1. tetragonal polymorph of Hf$_{0.5}$Zr$_{0.5}$O$_2$ (P42/nmc) with titanium replacing 12.5% of the host cations, film constrained in plane to the (111) net of the polar phase, biaxially strained by +2%, own lowest-energy orientation, alloy modeled by one Hf$_{14}$Zr$_{14}$Ti$_4$O$_{64}$ SQS: DFT-PBEsol (remark: the same calculation in r2SCAN+rVV10 missed its lab check; the tetragonal cell is distorted, and is tetragonal only on average; linear only in small fields) average clamped static dielectric constant 38.8, static ε$_{zz}$ at fixed strain, z along the film normal and the fourfold axis at about 55° to z 36.4, lowest principal static dielectric constant at constant strain 19.8, middle principal static relative permittivity at fixed strain 47.1, highest principal component of the static clamped-strain permittivity 49.5